With EAM (force field), we obtain for the (110) surface of W5Ta3 in P4/mmm (4.5 Å thick) a surface energy of 2.3 J/m2.
With hybrid DFT (HSE06), we obtain for Ni substituting for Nb in NbIr in P4/mmm (1 in 16) (remark: doubtful) a substitution energy of 0.2 eV.
With r2SCAN+rVV10, we obtain for a (001)-oriented film of lead chloride (~9 Å thick) an ionization energy of 7.0 eV.
Calculations on InHf2Te4 in P2/m with hybrid DFT (HSE06) yield a density of states within about 0.4 eV of the Fermi level of 0.343 states/eV per atom.